First-principles data

- Al3 As1 P2 in I-4m2: SCAN calculated band gap 1.80 eV
- Al2 Bi1 In1 P2 in P3m1, at the lattice parameters of InAl<sub>2</sub>P<sub>2</sub>Sb: HISS calculated band gap 0.00 eV
- Hf1 Mo2 N2 Ti1 in Pm: r2SCAN+SOC calculated band gap 0.00 eV
- Ba3 O9 Ti2 Zr1 in P-3m1: HSE12s calculated band gap 3.94 eV